DFT results

[DD-RSH-CAM] ordered Hf0.5Zr0.5O2 [P2_1, No. 4], Sc-on-Hf substitution, ordered alloy: shortest Sc–O bond length, q = +1 = 2.00 Å, off-centre displacement of the Sc atom at charge +1 = 0.29 Å, shortest Sc–O bond length, q = -1 = 2.06 Å, off-centre displacement of the Sc atom at charge -1 = 0.03 Å
[DD-RSH-CAM] MgAl2O4 spinel [Fd-3m, No. 227], Sc-on-Al substitution (remark: this charge state isn't settled): shortest Sc–O bond length, q = +2 = 1.96 Å, off-centre displacement of the Sc atom at charge +2 = 0.25 Å, shortest Sc–O bond length, q = +1 = 1.95 Å, off-centre displacement of the Sc atom at charge +1 = 0.14 Å, shortest Sc–O bond length, q = 0 = 2.05 Å, off-centre displacement of the Sc atom at charge 0 = 0.00 Å